Calculated properties

amorphous indium gallium zinc oxide with an atomic ratio of In:Ga:Zn = 2:1:1, O atom (bonded to 1 In, 1 Ga and 1 Zn; 1.60 Å from the defect) at interstitial H (charge +1; as a hydroxyl; nearest metals Zn at 2.2 Å, Ga at 2.4 Å, Zn at 2.4 Å, In at 2.6 Å and In at 2.8 Å) by DFT (r2SCAN) (remark: such values missed their lab check; a learned potential made the glass) -> C_Q (e²qQ/h) of ¹⁷O 3.35 MHz, EFG asymmetry parameter η 0.76
2H-WSe$_{2}$:As (P63/mmc, [As] = 5.0×10²⁰ cm⁻³, 1.56% of Se sites), layered bulk, neutral dopants in a periodic supercell, undoped r2SCAN+rVV10 lattice parameters, without SOC by TASK on r²SCAN+rVV10 geometries (remark: not checked against measurements; the sampled k-points may miss some valleys) -> E$_{V}$ − E$_{F}$ 0.232 eV, distance of the Fermi level below the bottom of the conduction band 1.582 eV
adsorbed Mo cluster of size n = 4 on Mo(110), lowest-energy isomer identified, without surface reaction by RPBE (remark: the same calculation in r2SCAN+rVV10 missed its lab check) -> per-atom dissociation energy of the supported cluster into isolated adatoms 0.34 eV, detachment energy of one atom to an isolated adatom 0.65 eV, energy per atom relative to the bulk metal 0.60 eV, binding energy per atom relative to free atoms (positive = bound) 5.05 eV, energy to split into supported clusters of 2 and 2 atoms 0.66 eV
Sb-substituted ZnO (P63mc, Zn-site dopant fraction 6.25%, dopant concentration 2.6×10²¹ cm⁻³), periodic array of neutral dopants, at the undoped r2SCAN lattice, site symmetry 1, no spin-orbit coupling by LAK on r²SCAN geometries (remark: the same calculation in HSE06 missed its lab check; another form is close in energy, and other methods may prefer it) -> calculated E$_{g}$(charged) − E$_{g}$(neutral) for the undoped host with as many extra electrons in jellium -0.026 eV, absorption-edge upshift ΔE (undoped host + jellium, same electron concentration n) 1.948 eV, conductivity effective mass of the undoped host with an equal electron concentration in jellium 0.579 m0, unscreened plasma frequency of the undoped host with the same number of electrons in a jellium background 2.51 eV
bare C54-TiSi2(001), HfCl4 adsorbed on a full inhibitor layer of aniline (bound by aniline → C6H6N* + H*; 4.5 per nm²), less one molecule per cell,, 1.57 nm² cell, gas at 10 Pa by transition-state theory on r²SCAN+rVV10 (remark: not checked against measurements; the slab has a lower form; with estimated vibrations) -> log10(θ) at adsorption-desorption equilibrium for the intact molecule, 250 °C, reactions ignored -7.3
elemental silicon (Si), zinc at a substitutional site complexed with carbon at an interstitial site, charge -1, spin 1/2, about C2v symmetry, nucleus: C with 2 Si at 1.79 to 1.80 Å and 1 Zn at 1.94 Å, part of the defect and with the most spin by PBEsol on HSE06 geometries (remark: a lower, rearranged state exists) -> ¹³C Fermi contact term a 34.0 MHz, b(¹³C) (where A∥ = a + 2b) 33.9 MHz, local spin population from Voronoi analysis 0.403 electrons
the gas-phase dissociative ionization e⁻ + Si(vinyl)F → Si(vinyl) + F⁺ + 2 e⁻ by B2GP-PLYP-D3(BJ)//ωB97X-D3(BJ) (remark: not checked against measurements) -> reaction threshold energy from thermochemistry at 0 K 23.64 eV
the gas-phase dissociative ionization e⁻ + GeHF2 → GeF2 + H⁺ + 2 e⁻ by r²SCAN-D4//ωB97X-D3(BJ) (remark: not checked against measurements) -> reaction threshold energy from thermochemistry at 0 K 14.76 eV